Calculations on the conversion of HF and GeH(GeH3)2(SiH3) to GeF(GeH3)2(SiH3) and H2 in an aqueous medium (undissociated molecules at 1 mol/L in pure water, no explicit solvent) with ωB97M-V/C-PCM//B3LYP-D4 (remark: checked against only a few measurements) yield a free-energy change ΔG from reactants to products at 25 °C of -19.5 kJ mol⁻¹.
With ωB97M-V/C-PCM//B3LYP-D4, we obtain for the reaction CH3C(O)OOH + [Si(OH)(BH3)(SiH3)2]⁻ → CH3COOH + [Si(OH)(BH3)(SiH3)(OSiH3)]⁻ in aqueous solution (undissociated molecules at 1 mol/L in pure water, no explicit solvent) (remark: checked against only a few measurements) a free-energy change ΔG from reactants to products at 25 °C of -525.2 kJ mol⁻¹.
With LC-ωPBE-D3(BJ)/SMD//B3LYP-D4, we obtain for the conversion of H2O and SiCl(SiH3)3 to HCl and Si(OH)(SiH3)3 in an aqueous medium (undissociated molecules at 1 mol/L in pure water, no explicit solvent) (remark: checked against only a few measurements) a free-energy change ΔG from reactants to products at 25 °C of 23.1 kJ mol⁻¹.
Calculations on the conversion of HF and SiF3(NHSiH3) to SiF4 and SiH3(NH2) in an aqueous medium (undissociated molecules at 1 mol/L in pure water, no explicit solvent) with ωB97M-V/C-PCM//B3LYP-D4 (remark: checked against only a few measurements) yield a free-energy change ΔG from reactants to products at 25 °C of -45.2 kJ mol⁻¹.
Calculations on the aqueous reaction H2O + H16Si10 (SMILES [SiH2]1[SiH]2[SiH2][SiH]3[SiH2][SiH]1[SiH2][SiH]([SiH2]2)[SiH2]3) → H18OSi10 (SMILES O[SiH]1[SiH2][SiH]2[SiH2][SiH]([SiH3])[SiH2][SiH]([SiH2]1)[SiH2]2) (undissociated molecules at 1 mol/L in pure water, no explicit solvent) with DLPNO-CCSD(T)/CBS//B3LYP-D4 plus ωB97M-V/SMD solvation (remark: checked against only a few measurements) yield a free-energy change ΔG from reactants to products at 25 °C of -12.3 kJ mol⁻¹.
With LC-ωPBE-D3(BJ)/SMD//B3LYP-D4, we obtain for the transformation of Sn(OH)3(OSi(OH)3) into Si(OH)4 and Sn(OH)4 by reaction with H2O under aqueous conditions (undissociated molecules at 1 mol/L in pure water, no explicit solvent) (remark: checked against only a few measurements) a free-energy change ΔG from reactants to products at 25 °C of -4.6 kJ mol⁻¹.
With ωB97M-V/SMD//B3LYP-D4, we obtain for H2O + In(OH)2(NHInF(OH)(H2O))(H2O) → In(OH)2(NH2)(H2O) + InF(OH)2(H2O) in aqueous solution (undissociated molecules at 1 mol/L in pure water, no explicit solvent) (remark: checked against only a few measurements) a free-energy change ΔG from reactants to products at 25 °C of 5.7 kJ mol⁻¹ and an E_el(products) − E_el(reactants) of 33.3 kJ mol⁻¹.
Calculations on the conversion of H2O2 and GeH3(GeH3) to H2O and GeH2(OH)(GeH3) in an aqueous medium (undissociated molecules at 1 mol/L in pure water, no explicit solvent) with LC-ωPBE-D3(BJ)/SMD//B3LYP-D4 (remark: checked against only a few measurements) yield a free-energy change ΔG from reactants to products at 25 °C of -354.0 kJ mol⁻¹.
With ωB97M-V/C-PCM//B3LYP-D4, we obtain for the aqueous reaction H3PO4 + H4O4Si2 (SMILES O[Si]1(O)O[SiH2]O1) → Si(OH)2(OSiH2OH)(OP(O)(OH)2) (undissociated molecules at 1 mol/L in pure water, no explicit solvent) (remark: checked against only a few measurements) a free-energy change ΔG from reactants to products at 25 °C of -85.7 kJ mol⁻¹.
Calculations on the conversion of H2O2 and SiH2(OH)(SiH2OH) to H2O and SiH2(OH)(OSiH2OH) in an aqueous medium (undissociated molecules at 1 mol/L in pure water, no explicit solvent) with ωB97M-V/C-PCM//B3LYP-D4 (remark: checked against only a few measurements) yield a free-energy change ΔG from reactants to products at 25 °C of -573.0 kJ mol⁻¹.
With PBE0-D3(BJ)/SMD//B3LYP-D4, we obtain for the aqueous reaction H2O + [Si(OH)3(OAl(OH)3)]⁻ → Si(OH)4 + [Al(OH)4]⁻ (undissociated molecules at 1 mol/L in pure water, no explicit solvent) (remark: checked against only a few measurements) a free-energy change ΔG from reactants to products at 25 °C of 25.4 kJ mol⁻¹.
Calculations on the transformation of Ti(OH)3(OTi(OH)3) into TiCl(OH)3 and Ti(OH)4 by reaction with HCl under aqueous conditions (undissociated molecules at 1 mol/L in pure water, no explicit solvent) with ωB97M-V/C-PCM//B3LYP-D4 (remark: checked against only a few measurements) yield a free-energy change ΔG from reactants to products at 25 °C of -19.4 kJ mol⁻¹.
Calculations on the conversion of H2O2 and Si(OH)(SiH3)3 to Si(OH)(OOH)(SiH3)2 and SiH4 in an aqueous medium (undissociated molecules at 1 mol/L in pure water, no explicit solvent) with ωB97M-V/C-PCM//B3LYP-D4 (remark: checked against only a few measurements) yield a free-energy change ΔG from reactants to products at 25 °C of -88.5 kJ mol⁻¹.
Calculations on the conversion of HF and SiH2(OH)(OSiH3) to SiH2F(OH) and SiH3(OH) in an aqueous medium (undissociated molecules at 1 mol/L in pure water, no explicit solvent) with PBE0-D3(BJ)/SMD//B3LYP-D4 (remark: checked against only a few measurements; the continuum hydrates HF too weakly) yield a free-energy change ΔG from reactants to products at 25 °C of -26.6 kJ mol⁻¹.
With ωB97M-V/C-PCM//B3LYP-D4, we obtain for the aqueous reaction HCl + Ge(OH)3(OGeH3) → GeH3(OH) + GeCl(OH)3 (undissociated molecules at 1 mol/L in pure water, no explicit solvent) (remark: checked against only a few measurements) a free-energy change ΔG from reactants to products at 25 °C of -21.4 kJ mol⁻¹.
With r2SCAN-D4/SMD//B3LYP-D4, we obtain for the transformation of Mo(O)2(OH)(OMo(O)2(OH)) into Mo(O)2Br(OH) and Mo(O)2(OH)2 by reaction with HBr under aqueous conditions (undissociated molecules at 1 mol/L in pure water, no explicit solvent) (remark: checked against only a few measurements) a free-energy change ΔG from reactants to products at 25 °C of -15.0 kJ mol⁻¹.
With DLPNO-CCSD(T)/CBS//B3LYP-D4 plus ωB97M-V/SMD solvation, we obtain for the conversion of CH3C(O)OOH and GeH(OH)(GeH3)2 to CH3COOH and Ge(OH)2(GeH3)2 in an aqueous medium (undissociated molecules at 1 mol/L in pure water, no explicit solvent) (remark: checked against only a few measurements) a free-energy change ΔG from reactants to products at 25 °C of -386.0 kJ mol⁻¹.
With r2SCAN-D4/SMD//B3LYP-D4, we obtain for the conversion of NH2OH and GeH2(GeH3)2 to GeH2(GeH3)(ONH2) and GeH4 in an aqueous medium (undissociated molecules at 1 mol/L in pure water, no explicit solvent) (remark: checked against only a few measurements) a free-energy change ΔG from reactants to products at 25 °C of 15.8 kJ mol⁻¹.
With ωB97M-V/C-PCM//B3LYP-D4, we obtain for the conversion of Si(CH3)3(OSiH3) and NH3 to Si(CH3)3(NH2) and SiH3(OH) in an aqueous medium (undissociated molecules at 1 mol/L in pure water, no explicit solvent) (remark: checked against only a few measurements) a free-energy change ΔG from reactants to products at 25 °C of 63.9 kJ mol⁻¹.
With ωB97M-V/SMD//B3LYP-D4, we obtain for the conversion of H2O and SiH(OH)2(SiH3) to SiH(OH)3 and SiH4 in an aqueous medium (undissociated molecules at 1 mol/L in pure water, no explicit solvent) (remark: checked against only a few measurements) a free-energy change ΔG from reactants to products at 25 °C of -132.4 kJ mol⁻¹ and an E_el(products) − E_el(reactants) of -118.3 kJ mol⁻¹.
With ωB97M-V/C-PCM//B3LYP-D4, we obtain for the aqueous reaction CH6O6Si4 (SMILES C[Si]12O[SiH]3O[SiH](O[SiH](O3)O1)O2) + H2O → CH8O7Si4 (SMILES C[Si]1(O)O[SiH]2O[SiH](O)O[SiH](O2)O1) (undissociated molecules at 1 mol/L in pure water, no explicit solvent) (remark: checked against only a few measurements) a free-energy change ΔG from reactants to products at 25 °C of -39.2 kJ mol⁻¹.
Calculations on the conversion of H2O and Zr(OH)3(NH2) to NH3 and Zr(OH)4 in an aqueous medium (undissociated molecules at 1 mol/L in pure water, no explicit solvent) with PBE0-D3(BJ)/SMD//B3LYP-D4 (remark: checked against only a few measurements) yield a free-energy change ΔG from reactants to products at 25 °C of -60.2 kJ mol⁻¹.
Calculations on the conversion of H2O and SiH3(NHSiH3) to SiH3(NH2) and SiH3(OH) in an aqueous medium (undissociated molecules at 1 mol/L in pure water, no explicit solvent) with LC-ωPBE-D3(BJ)/SMD//B3LYP-D4 (remark: checked against only a few measurements) yield a free-energy change ΔG from reactants to products at 25 °C of -26.0 kJ mol⁻¹.
Calculations on the conversion of HF and SiCl(OH)2(OSiH3) to HCl and SiF(OH)2(OSiH3) in an aqueous medium (undissociated molecules at 1 mol/L in pure water, no explicit solvent) with LC-ωPBE-D3(BJ)/SMD//B3LYP-D4 (remark: checked against only a few measurements; the continuum hydrates HF too weakly) yield a free-energy change ΔG from reactants to products at 25 °C of -41.2 kJ mol⁻¹.